Calculated properties

| formula | space group | case | method | remark | result |
|---|---|---|---|---|---|
| MgRuNiGa | F-43m | point defect Mg<sub>Ga</sub><sup>×</sup>, 32-atom cell, μ<sub>i</sub> = μ<sub>i</sub>(pure element) | DFT (LDA) | doubtful: it includes the strain energy of another functional's geometry | energy of formation 1.06 eV |
| PdCu<sub>3</sub> | I4/mmm | (100) face, slab thickness = 5.5 Å | DFT-PBEsol | - | surface energy σ 1.85 J/m2 |
| Fe2NiB | Pnma | (010) surface, 9.8 Å film | DFT-r2SCAN | - | work function Φ 3.79 eV |
| D022 tantalum trialuminide | - | point defect Sc<sub>Ta</sub>, substitution level 1/9 | DFT-HSE06 | - | mean density of states in a window of roughly ±0.4 eV centred on E<sub>F</sub> 0.165 states/eV per atom |
| YPt2In | P21/m | (010) surface, 10.9 Å film | SOGGA | - | work function Φ 4.15 eV |
| Ag2Se | Pnma | (010) surface, 7.2 Å film | DFT-r2SCAN | - | E<sub>vac</sub> − E<sub>CBM</sub> 4.80 eV |
| ordered Mg<sub>0.25</sub>Zn<sub>0.75</sub>Cu | P4/mmm | - | DFT-HSE06 | - | mean density of states in a window of roughly ±0.4 eV centred on E<sub>F</sub> 0.215 states/eV per atom |
| SrLaNiO<sub>4</sub> | Cmcm | point defect Zr<sub>La</sub>, substitution level 1/4 | r2SCAN+rVV10 | - | mean density of states in a window of roughly ±0.4 eV centred on E<sub>F</sub> 0.080 states/eV per atom; spin polarisation in the vicinity of the Fermi level 86.18 %; total spin moment per cell 5 Bohr magnetons; maximum site-projected spin moment 1.395 Bohr magnetons |
| Pd2Au | I4/mmm | Cd substituting for Au, 1 in 9 | r2SCAN+SOC | doubtful: it includes the strain energy of another functional's geometry | substitution energy E<sub>sub</sub> -1.00 eV |
| Co<sub>3</sub>PdNi<sub>6</sub> | P2<sub>1</sub>/m | - | EAM (force field) | without LO-TO splitting | highest phonon wavenumber at q = 0 (without LO–TO splitting) 305 1/cm |
| Ca6Ag16N | Im-3m | neutral Ag vacancy (6-fold site), 46-atom cell | DFT-HSE06 | - | mean density of states in a window of roughly ±0.4 eV centred on E<sub>F</sub> 0.311 states/eV per atom |
| ordered Ba<sub>0.25</sub>Ca<sub>0.75</sub>Al<sub>2</sub> | Cm | point defect In<sub>Al</sub> (site 2 of 4), substitution level 1/24 | DFT-r2SCAN | - | substitution energy E<sub>sub</sub> -0.08 eV |
| Zr<sub>2</sub>N<sub>2</sub>Te | P-3m1 | point defect Va<sub>Te</sub><sup>×</sup>, simulation box of 30 atoms | DFT-PBEsol | - | mean density of states in a window of roughly ±0.4 eV centred on E<sub>F</sub> 0.207 states/eV per atom |
| double perovskite Ca<sub>2</sub>OsInO<sub>6</sub> | - | point defect Va<sub>Ca</sub><sup>×</sup>, simulation box of 40 atoms | DFT (LDA) | not the ground state | total spin moment per cell 9.973 Bohr magnetons; maximum site-projected spin moment 1.553 Bohr magnetons |
| CaLa2ZrO6 | P21/c | (010) surface, 9.0 Å film | DFT-HSE06 | - | ⟨d<sub>NN</sub>⟩ 2.145 Å; distance between the top and bottom atomic planes of the slab 7.737 Å; shortest nearest-neighbor distance 1.942 Å |
| Ba3Ni2O6 | I4/mmm | Pt substituting for Ni, 1 in 8 | DFT-HSE06 | - | mean density of states in a window of roughly ±0.4 eV centred on E<sub>F</sub> 0.210 states/eV per atom; spin polarisation in the vicinity of the Fermi level 53.65 %; total spin moment per cell 10 Bohr magnetons; maximum site-projected spin moment 1.460 Bohr magnetons |
| SrCu<sub>2</sub>Se<sub>2</sub> | P-3m1 | (11-20) face, slab thickness = 8.2 Å | DFT-HSE06 | - | ⟨d<sub>NN</sub>⟩ 2.544 Å; distance between the top and bottom atomic planes of the slab 6.461 Å; shortest nearest-neighbor distance 2.380 Å |
| Ta3TiRu4 | Im-3m | - | DFT-PBEsol | - | calculated bandgap 0.00 eV |
| Ge<sub>2</sub>Bi<sub>2</sub>Se<sub>5</sub> | P-3m1 | 2D form, layer number N = 1 | r2SCAN+rVV10 | - | cleaving energy 0.29 J/m2 |
| Mg<sub>2</sub>NiSO<sub>3</sub> | Amm2 | - | DFT-r2SCAN | doubtful: the cell and its end members may not have kept one structure | enthalpy of mixing ΔH<sub>mix</sub> from the Cmmm end members Mg<sub>2</sub>NiO<sub>4</sub> and Mg<sub>2</sub>NiS<sub>4</sub> -5.753 meV/atom |
| YHSe<sub>2</sub> | P2<sub>1</sub>/m | 2D form, 2L | r2SCAN+D3(BJ) | - | cleaving energy 0.28 J/m2 |
| RhAsTe | P2<sub>1</sub>3 | - | PBEsol+DMFT | - | largest long-lived d-shell local moment in the paramagnetic state 0.035 Bohr magnetons; max. d-shell μ<sub>inst</sub> 1.158 Bohr magnetons |
| ZrSHBr | - | 2D form | DFT-r2SCAN | doubtful | ionization energy 7.01 eV |
| CsGdS<sub>2</sub> | P6<sub>3</sub>/mmc | point defect Cl<sub>S</sub>, substitution level 1/16 | DFT-r2SCAN | - | total spin moment per cell 57 Bohr magnetons; maximum site-projected spin moment 7.073 Bohr magnetons |